{"compound": "α-cristobalite SiO2(101) with a single-silanol density of 4.9 × 10^14 cm⁻²", "system": "etch step (*CH2)(*O)2SiF + HF(g) + NH3(g) → (*O)2SiF2 + *CH3 + NH3(g) (HF breaking the Si-C back bond, with NH3 as the proton's relay; CH2 in place of one of the site's O neighbours), 1.63 nm² cell", "method": "transition-state theory on rev-vdW-DF2//r²SCAN+rVV10", "remark": "r2SCAN+rVV10 missed its lab check on barriers", "log10 of the unimolecular rate constant in s⁻¹ at 25 °C, adsorbed state to transition state": -26.5, "log10 of the unimolecular rate constant in s⁻¹ at 250 °C, adsorbed state to transition state": -9.9, "log10 of the unimolecular rate constant in s⁻¹ at 600 °C, adsorbed state to transition state": -1.1}
{"compound": "2×1-reconstructed Si(100) with each dimer atom terminated by one H", "system": "reaction Si-H* + FeCp2 → Si-Fe(C5H5)* + CpH (ligand exchange on a hydrogen-ended surface), 1.18 nm² cell", "method": "transition-state theory on rev-vdW-DF2//r²SCAN+rVV10", "remark": "not checked against measurements; a spin crossing wasn't calculated; the products lie above the transition state", "log10 of the rate coefficient in s⁻¹ for crossing the barrier out of the adsorbed state at 100 °C": -12.6, "log10 of the rate coefficient in s⁻¹ for crossing the barrier out of the adsorbed state at 200 °C": -7.1, "log10 of the rate coefficient in s⁻¹ for crossing the barrier out of the adsorbed state at 300 °C": -3.5, "log10 of the rate coefficient in s⁻¹ for crossing the barrier out of the adsorbed state at 400 °C": -1.0}